Computed values

Formula & Space group & System & Method & Remark & Result & lab value \\
\hline
Ga$_2$AlPAs$_2$ & I-4m2, #119 & - & HSE06@PBE & - & calculated largest spacing between adjacent energy levels near the Fermi level 2.095 eV; calculated energy gap between occupied and unoccupied states 2.095 eV & - \\
BiSbS$_3$ & - & atomically thin sheet & PBE & - & lattice constant a 3.986 Å; length of lattice vector b 6.914 Å; mean nearest-neighbor separation 2.729 Å; vertical height h between the lowest and highest atoms 6.600 Å; average distance d$_{avg}$ from S to the 3 nearest atoms 2.793 Å & - \\
layered lithium cobalt oxide & - & neutral Co monovacancy, supercell size: 28 atoms & PBEsol & - & total magnetic moment per cell 2.998 μ_B; maximum site-projected spin moment 0.357 μ_B & - \\
GaVC2 & R3m, no. 160 & (11-20)-oriented surface, 4.9 Å thick & PBEsol & - & surface formation energy 2.08 J/m^2 & - \\
1T-titanium diselenide & P-3m1, #164 & - & r2SCAN & - & electronic DOS in a window of about ±0.2 eV centered on the Fermi energy 0.245 states/eV per atom; mean Fermi velocity ⟨v$_F$⟩ 3.930 10⁵ m/s & - \\
InGaNSb (11-20) & P3m1, #156 & t$_{film}$ = 7.7 Å & PBEsol & - & IP 4.55 eV & - \\
Sc$_3$Cu$_2$Ru intermetallic & P-3m1, #164 & - & PBE & - & electronic DOS in a window of about ±0.4 eV centered on the Fermi energy 0.709 states/eV per atom; Voigt–Reuss–Hill shear modulus 43.89 GPa; Young's modulus E in the Hill approximation 115.5 GPa; Γ-point frequency of the computational cell's topmost phonon branch 230.1 cm⁻¹; Drude plasma energy ħω_p averaged over directions 4.796 eV; in-plane Drude plasma frequency 4.704 eV & - \\
CdSiN2 & R3m & - & SCAN & - & calculated electronic band gap 0.00 eV & - \\
calcium lanthanum copper germanide (CaLaCu$_4$Ge$_4$) & C2/m, #12 & (010) slab, t$_{film}$ = 8.4 Å & optB88-vdW & - & workfunction 4.05 eV & - \\
δ-gallium selenide & - & atomically thin sheet, 2 layers thick & LDA & - & IP 5.71 eV & GaSe (phase not stated): ionisation energy = 5.4 eV \\
W2MoS4Se2 & - & sheet & revTPSS & - & hole effective mass (harmonic mean over directions) 0.494 m₀ & - \\
hafnium tin selenide (Hf$_3$SnSe$_8$) & P-3m1, #164 & - & PBE+D3(BJ) & - & electronic DOS in a window of about ±0.4 eV centered on the Fermi energy 0.180 states/eV per atom & - \\
Zr$_4$AlPb intermetallic & P-6m2, #187 & Hf at the Zr position (next to 2 Al, 3 Pb and 6 Zr), 1 in every 24 substituted & PBE & - & electronic DOS in a window of about ±0.4 eV centered on the Fermi energy 0.743 states/eV per atom & - \\
selenium monosulfide (SeS) & P4/mmm, #123 & - & r2SCAN+rVV10 & doubtful: it includes the strain energy of another functional's geometry & enthalpy of mixing ΔH$_{mix}$ with respect to pure Cmmm sulfur and Cmmm selenium 6.658 meV atom⁻¹ & - \\
ordered Zr$_{0.5}$Ti$_{0.5}$O$_2$ & - & (100)-cut slab, ~10 Å thick & PW91 & - & CBM depth below vacuum 4.01 eV & - \\
ordered ZnSn$_{0.5}$Ge$_{0.5}$N$_2$ & Pc, #7 & - & PET-OMat-S (machine-learned potential) & - & mean atomic volume 12.8 Å3/atom & - \\
ordered W$_{0.25}$Mo$_{0.75}$S$_{0.5}$Te$_{1.5}$ & P-6m2, #187 & I at the S position, 1 in every 6 substituted & rev-vdW-DF2 & - & calculated energy gap between occupied and unoccupied states 0.000 eV & - \\
TaNbO5 & Pmc21 & - & PBEsol & - & calculated largest spacing between adjacent energy levels near the Fermi level 1.817 eV; calculated energy gap between occupied and unoccupied states 1.817 eV & - \\
ordered GeTe$_{0.25}$S$_{0.75}$Se & - & atomically thin sheet & PBE & doubtful & ΔE$_{mix}$ vs. isostructural 2D GeSSe and 2D GeTeSe 8.902 meV atom⁻¹ & - \\
hcp palladium & P6$_3$/mmc, #194 & - & PBEsol & - & electronic DOS in a window of about ±0.2 eV centered on the Fermi energy 2.314 states/eV per atom; mean Fermi velocity ⟨v$_F$⟩ 2.323 10⁵ m/s & - \\
SiGe3N4O2 & P1 & - & MACE-MPA-0+D3(BJ) (machine-learned potential) & - & E$_{form}$ -0.97 eV atom⁻¹ & - \\
titanium cobalt nickel silicide (TiCoNiSi$_6$) & I4mm, #107 & - & LDA & - & incompressibility 164 GPa & - \\
In$_3$Ga$_3$Se$_2$Te$_4$ & Cm, #8 & As at the Te position (site 2 of 4), 1 in every 12 substituted & LDA & doubtful: it includes the strain energy of another functional's geometry & energy of substitution 1.03 eV & - \\
Ru2GaP & P21 & (100) surface, 14.3 Å film & PBEsol & doubtful: it includes the strain energy of another functional's geometry & surface formation energy 2.35 J/m^2 & - \\